Calculated properties

According to r²SCAN, Ir$_{4}$La$_{2}$GeAs$_{3}$ [P$\bar{4}$m2] has an electrons per atom (filled shells, As 4p) of 3.4 and a band centre from the Fermi level (filled shells, As 4p) of -4.94 eV. According to r²SCAN, Au$_{4}$PtBa$_{7}$ [Cm] has an electrons per atom (filled shells, Ba 5p) of 6.0, a band centre from the Fermi level (filled shells, Ba 5p) of -14.32 eV, an electrons per atom (filled shells, Pt 5d) of 9.5, a band centre from the Fermi level (filled shells, Pt 5d) of -2.89 eV, an electrons per atom (filled shells, Au 5d) of 9.9 and a band centre from the Fermi level (filled shells, Au 5d) of -4.67 eV. According to r²SCAN, NaSbSeS [R3m] has an electrons per atom (filled shells, Sb 5s) of 2.0, a band centre from the valence band top (filled shells, Sb 5s) of -7.89 eV, an electrons per atom (filled shells, Sb 5p) of 2.3, an electrons per atom (filled shells, Se 4p) of 4.7, a band centre from the valence band top (filled shells, Se 4p) of -2.31 eV and an electrons per atom (filled shells, S 3p) of 4.8. At the r²SCAN level, Sn$_{4}$AgIr$_{3}$Ca$_{2}$ [P$\bar{4}$m2] shows an electrons per atom (filled shells, Ir 5d) of 8.3, a band centre from the Fermi level (filled shells, Ir 5d) of -2.49 eV, an electrons per atom (filled shells, Ag 4d) of 9.8, a band centre from the Fermi level (filled shells, Ag 4d) of -5.57 eV, an electrons per atom (filled shells, Sn 5s) of 1.5 and a band centre from the Fermi level (filled shells, Sn 5s) of -7.99 eV. According to r²SCAN, Y3Ru2Ge4 [C2/m] has an electrons per atom (filled shells, Y 4d) of 2.1, a band centre from the Fermi level (filled shells, Y 4d) of -2.53 eV, an electrons per atom (filled shells, Ru 4d) of 7.5, a band centre from the Fermi level (filled shells, Ru 4d) of -2.42 eV, an electrons per atom (filled shells, Ge 4s) of 1.3 and a band centre from the Fermi level (filled shells, Ge 4s) of -8.99 eV. According to r²SCAN, AuZrHfN [Cmcm] has an electrons per atom (filled shells, N 2p) of 4.1 and a band centre from the Fermi level (filled shells, N 2p) of -5.30 eV. According to r2SCAN+rVV10, Na2ScInI6 [R3] has an electrons per atom (filled shells, Sc 3d) of 1.6, an electrons per atom (filled shells, In 5s) of 1.9, a band centre from the valence band top (filled shells, In 5s) of -2.68 eV, an electrons per atom (filled shells, In 5p) of 1.0, an electrons per atom (filled shells, I 5p) of 5.4 and a band centre from the valence band top (filled shells, I 5p) of -2.08 eV. According to r2SCAN+rVV10, Rb2OsBr6 [I4/mmm] has an electrons per atom (filled shells, Rb 4p) of 6.0, a band centre from the valence band top (filled shells, Rb 4p) of -10.45 eV, an electrons per atom (filled shells, Os 5d) of 6.3, a band centre from the valence band top (filled shells, Os 5d) of -3.39 eV, an electrons per atom (filled shells, Br 4p) of 5.4 and a band centre from the valence band top (filled shells, Br 4p) of -2.86 eV. At the r²SCAN level, orthorhombic MgB$_{12}$C$_{2}$ shows an electrons per atom (filled shells, B 2p) of 2.4, an electrons per atom (filled shells, C 2p) of 3.3 and a band centre from the valence band top (filled shells, C 2p) of -3.89 eV. According to r²SCAN, Ac2Zr2O7 [Fd-3m] has an electrons per atom (filled shells, O 2p) of 4.9 and a band centre from the valence band top (filled shells, O 2p) of -1.53 eV. At the r²SCAN level, InNb$_{2}$Ti$_{3}$ [P4/mmm] shows an electrons per atom (filled shells, Ti 3d) of 2.8, a band centre from the Fermi level (filled shells, Ti 3d) of -1.27 eV, an electrons per atom (filled shells, Nb 4d) of 4.4, a band centre from the Fermi level (filled shells, Nb 4d) of -1.53 eV, an electrons per atom (filled shells, In 5s) of 1.2 and a band centre from the Fermi level (filled shells, In 5s) of -6.03 eV. At the r2SCAN+U level, Co$_{2}$Fe$_{3}$SnP$_{6}$O$_{24}$ [P1] shows an electrons per atom (filled shells, Sn 5p) of 0.9, a band centre from the Fermi level (filled shells, Sn 5p) of -6.04 eV, an electrons per atom (filled shells, P 3p) of 1.0, a band centre from the Fermi level (filled shells, P 3p) of -5.20 eV, an electrons per atom (filled shells, O 2p) of 5.1 and a band centre from the Fermi level (filled shells, O 2p) of -3.00 eV.